DFT results

We ran r²SCAN on TiTa2Fe8Al in #156 and found that its V/N is 13 Å³/atom.